Simulation summary

a bilayer of H-WSTe (S-W-Te from the bottom) in AbA AcA stacking (stacking written from the bottom layer up, anion sites capitalized) was studied in DFT (LDA) (remark: not checked against measurements; rough, as the gap is nearly or fully closed), where its energy relative to AbA BaB stacking equals 82.58 meV per unit cell, its interlayer spacing between the facing atomic planes equals 3.805 Å and its electrostatic potential step (vacuum above minus below) equals 2587.9 mV.